Computed values

[HSE06] w-aluminium nitride, V_N-Zr_Al, charge 0, spin 1, about Cs symmetry, nucleus: N with 4 Al at 1.90 to 1.94 Å and 1 Zr at 2.86 Å, 2.86 Å from the atom with the most spin: ¹⁴N isotropic hyperfine coupling constant = 8.53 MHz, axial part b of the ¹⁴N hyperfine interaction (A∥ = a_iso + 2b) = 0.90 MHz, ¹⁴N nuclear quadrupole coupling constant = 0.67 MHz, asymmetry parameter η = 0.09, integrated spin magnetization in the atom's Voronoi volume = 0.054 electrons, PAW-sphere s spin population of the atom = 0.006 electrons
[r2SCAN on HSE06 geometries] wurtzite gallium mononitride, In_Ga-Be_Ga, charge 0, spin 1/2, about C1 symmetry, nucleus: N with 4 Ga at 1.95 to 1.96 Å, 2.98 Å from the atom with the most spin (remark: in a test radical the isotropic part was over 25% off the all-electron value): ¹⁴N isotropic hyperfine coupling constant = 4.83 MHz, axial part b of the ¹⁴N hyperfine interaction (A∥ = a_iso + 2b) = 2.84 MHz